Calculated properties

Formula  Symmetry  Case  Theory  Remark  Result
atomic H adsorbed on chlorinated α-Al2O3(0001), with 5.1 terminal Cl and 5.1 bridging OH per nm²  -  coverage 0.73 per nm²  ωB97M-V//r2SCAN+rVV10  not checked against measurements  adsorption energy (negative if bound) 0.08 eV; adsorption energy (against half a free H2 molecule) 2.43 eV
aqueous cleavage of the Ge-Si bond of Ge(OSiH3)(SiH3)2-SiH3 (a cluster model of SiGe under its native oxide) by HF  -  adduct-free direct pathway, 1 M etchant, 3 added explicit waters  r2SCAN-D4/SMD//B3LYP-D4  this method missed its lab check; ωB97M-V's barriers for Ge and SiGe are far above those from measured etch rates  Gibbs energy barrier at 25 °C (largest rise from the reactants or any minimum reached first) 150.5 kJ/mol; log10 of the Eyring rate per bond in s⁻¹ (25 °C, 1 mol/L of etchant) -13.6
Pb₂ZrTiO₆  No. 160  Si-for-O substitution (Si_{O}), Wyckoff 9b, coordination shell 1 × Ti and 1 × Zr, mean distance 2.05 Å  HSE06 hybrid DFT  -  distance from the Si atom to its nearest neighbour, O (charge +4) 1.68 Å; displacement of the Si atom from the lattice site (charge +4) 1.97 Å; distance from the Si atom to its nearest neighbour, O (charge +2) 1.68 Å; displacement of the Si atom from the lattice site (charge +2) 1.36 Å; distance from the Si atom to its nearest neighbour, Ti (charge -2) 2.35 Å; displacement of the Si atom from the lattice site (charge -2) 0.29 Å
reaction Ru(C6H6)(chd)* → Ru(cyclo[CCHCHCHCHCH])(chd)* + H* on Ru(0001) precovered with 1.3 C6H6 per nm²  -  1.59 nm² cell, chd: 1,3-cyclohexadiene  harmonic transition-state theory on optB88-vdW//rev-vdW-DF2  the same calculation in rev-vdW-DF2 missed its lab check on clean surfaces' barriers; the barrier may be too high, as the path starts above the reactants' lowest state  log10 of the forward rate constant in s⁻¹ (200 °C) 7.4; log10 of the forward rate constant in s⁻¹ (300 °C) 8.3; log10 of the forward rate constant in s⁻¹ (400 °C) 9.0; log10 of the backward rate constant in s⁻¹ (300 °C, per site at unit coverages) -12.0
otherwise adsorbate-free Si₀.₅Ge₀.₅(001) 2×1 surface, epitaxially strained to Si (−2.0%)  -  reaction SiH3* → SiH2* + H* (decomposition of an adsorbed fragment; the group's H moves to a surface Si atom that is three or more bonds from its site, and its Si atom bonds to a surface Ge atom that is two bonds from its site) at the two atoms of one dimer (Si-SiH3 and Si-H), cell cross-section 2.36 nm² parallel to the surface  r2SCAN+rVV10  a state with two lone dangling bonds may have a lower, spin-polarized form; one random arrangement of the alloy; the reference surface relaxed to a lower form  zero-point correction to the reaction energy 0.01 eV
α-cristobalite SiO₂(101) surface with 4.9 single silanol groups per nm²  -  N atom (in C4H14N3Sn; bonded to 2 C and Sn; one of 2 alike) of the adsorbed product of the step O-Sn(NMe2)3* + NH3 → O-Sn(NH2)(NMe2)2* + HNMe2 (earlier: Sn(NMe2)4 binds at O-H and loses NMe2 as HNMe2), at a coverage of 0.61/nm²  r2SCAN ΔSCF on r2SCAN+rVV10 geometries  not checked against measurements; the product may have lower forms  core-level N 1s binding-energy shift (relative to N bonded to 2 C and Sn in gaseous Sn(NMe2)4) 0.76 eV; initial-state part of the N 1s shift (relative to N bonded to 2 C and Sn in gaseous Sn(NMe2)4) 1.23 eV; final-state (screening) part of the N 1s shift (relative to N bonded to 2 C and Sn in gaseous Sn(NMe2)4) -0.47 eV
[RuF₅(OH)]³⁻ in aqueous solution  -  spin-1/2 octahedral complex  B3LYP-D4/C-PCM with no outer waters  -  shortest bond length from Ru to F 2.023 Å; longest bond length from Ru to F 2.086 Å; bond length from Ru to hydroxide 1.991 Å
O/bcc-W(100) (3.7 atoms nm⁻², randomly deposited, then annealed)  -  average of 2 samples, 161 Å² surface supercell  r2SCAN + Boltzmann transport  this method missed its lab check; the bare face reconstructs in this cell  diffuseness 1 - p of electron scattering (share of drift momentum lost, 0 if specular) 0.765; added resistivity times thickness per surface of a thick film 14.88 μΩ cm nm
gas-phase dissociative electron attachment e⁻ + AlMe2(OSiMe3) → AlMe(OSiMe3) + CH3⁻  -  -  PBE0-D3(BJ)//ωB97X-D3(BJ)  not checked against measurements  thermochemical threshold energy at 0 K 3.46 eV
gas-phase dissociative ionization e⁻ + GaMe2(CH2tBu) → GaMe2⁺ + CH2tBu + 2 e⁻  -  -  PBE0-D3(BJ)//ωB97X-D3(BJ)  not checked against measurements  thermochemical threshold energy at 0 K 8.90 eV
head-to-tail 90° domain wall on (101) in tetragonal PbTiO3  -  -  GGA-PBEsol  not checked against measurements  wall energy 73.4 mJ/m²; barrier for the whole wall to move one step 13.6 mJ/m²; change in polarization across the wall 151.7 μC/cm²
beta-Si₃N₄  -  S-for-N substitution (S_{N}), charge -2, spin 1/2, on the N site with 3 Si at a mean 1.74 Å, about C1 symmetry, nucleus: Si with 3 N at 1.77 to 1.85 Å and 1 Si at 2.44 Å, 3.03 Å from the atom with the most spin  r2SCAN on HSE06 geometries  this charge is never the stable one; the isotropic part lacks core polarization  isotropic ²⁹Si hyperfine coupling a -17.0 MHz; axial ²⁹Si hyperfine coupling b (A∥ = a + 2b) -12.3 MHz